When tetragonal Pt1 Rh1 (P4/nmm) is calculated with GGA-PBEsol, the B0 is 293 GPa.
We ran PET-OMAD-S (machine-learned potential) on trigonal Al6 As4 P1 Sb1 (P3m1) and found that its atomic volume is 23 Å³ per atom.
We ran GGA-PBEsol on VB4 (Immm) and found that its atomic volume is 8 Å³ per atom.
We ran AM05 on monoclinic Cs1 I6 In2 Rb1 (Cm) (remark: doubtful: it includes the strain energy of another functional's geometry) and found that its formation energy from the elements is -1.0 eV/atom.
We ran r²SCAN on FeB-type TiSi (Pnma) and found that its electron-phonon resistivity at 300 K is 21 uOhm cm. Experimentally, it has a resistivity of 63 μΩ cm (298 K).
We ran MACE-MPA-0 (machine-learned potential) on tetragonal Cs1 H2 Na1 Pd1 (I4mm) (ε_biax = -1.5% in the (001) plane) and found that its atomic volume is 22 Å³ per atom.
We ran r2SCAN+rVV10 on monoclinic Cd1 Cs1 Li1 O2 (C2/m) and found that its mh* (harmonic average over directions) is 1.633 m_0.
When hexagonal N1 Nb2 Ru1 (P6̄m2) is calculated with PET-OMat-S (machine-learned potential), the elastic modulus C44 is 36.39 GPa, the polycrystalline Poisson's ratio ν (Hill average) is 0.382, the polycrystalline longitudinal elastic wave velocity vl is 6.012 km s⁻¹, the transverse wave speed cT in a polycrystalline solid is 2.631 km s⁻¹ and the ΘD (elastic) is 368.7 K.
We ran SG4 on Nb5Ag (Cmmm) and found that its atomic volume is 17 Å³ per atom.
When monoclinic As1 H2 Na1 (Cm) is calculated with LDA, the calculated Eg is 1.2 eV.
We ran r²SCAN on BAl2As2Sb (Pm) and found that its formation energy from the elements is -0.2 eV/atom.
When Hf2MoCu (Fm-3m) is calculated with r²SCAN, the formation energy from the elements is -0.1 eV/atom.
We ran PET-OMat-S (machine-learned potential) on tetragonal As2 Co1 Pd2 Rh1 (P4̄m2) and found that its G_VRH is 26.70 GPa, its E_VRH is 75.78 GPa, its elastic modulus C11 is 194.4 GPa, its elastic modulus C12 is 125.7 GPa, its elastic modulus C13 is 126.9 GPa and its elastic modulus C33 is 279.8 GPa.
When wurtzite magnesium telluride (sheared by +3% between the [112̄0] and [11̄00] axes) is calculated with MACE-MPA-0 (machine-learned potential), the E_strain is 1.087 meV/atom and the shear stress σs is 0.339 GPa.
When Hf6NiAl2 (P-62m) is calculated with BEEF-vdW, the atomic volume is 20 Å³ per atom.
We ran r²SCAN on rhombohedral Lu1 Na1 Te2 (R3̄m) (lattice parameters set to NaLaTe₂ values) and found that its average distance from each atom to its closest neighbor is 3.204 Å and its mean Lu-site bond distance (CN = 6) is 3.136 Å.
When PbCdSe2 (P-4m2) is calculated with vdW-DF-C09, the atomic volume is 34 Å³ per atom.
We ran r2SCAN+D4 on Mg3HgS4 (P-43m) and found that its atomic volume is 23 Å³ per atom.
We ran PET-OMAD-S (machine-learned potential) on trigonal As1 Ga2 P1 (P3m1) and found that its κl,avg (300 K) is 31.37 W/mK, its lattice contribution to the thermal conductivity normal to the c axis at 300 K is 33.41 W/mK, its lattice thermal conductivity κL along c at 300 K is 27.28 W/mK and its lattice thermal conductivity (κxx + κyy + κzz)/3 at 300 K with one isotope per element is 32.06 W/mK. When GaP0.5As0.5 (alloy, F-43m) is measured, the thermal conductivity is 0.14 W/(cm K), or 14 W/(m K) (polycrystal, 273 K, Te-, Se- or Si-doped, n = 2-4e18 cm-3).
When triclinic Br2 Hg1 I2 Na2 (P1) (lattice parameters set to Ag₂HgBr₂I₂ values) is calculated with evGW@r2SCAN, the calculated Eg is 5.0 eV.
When triclinic In3 Sb1 Te4 Zn1 (P1) is calculated with LDA, the atomic volume is 33 Å³ per atom.
When tetragonal Mg5 O6 Zn1 (P4/mmm) is calculated with r2SCAN0, the calculated lowest direct band-gap energy E_dir is 6.777 eV.
We ran DD-r2SCANH on cubic tungsten dinitride (Fd3̄m) (ε_biax = +2.4% in the (001) plane) and found that its calculated Eg is 1.2 eV.
When epsilon-iron (sheared by +1.5% between the [0001] and [11̄00] axes) is calculated with r²SCAN, the N(E) within ~0.2 eV of EF is 1.151 states/eV per atom, the average Fermi velocity is 3.814 10⁵ m/s, the E_strain is 1.258 meV/atom and the shear stress σs is 2.739 GPa.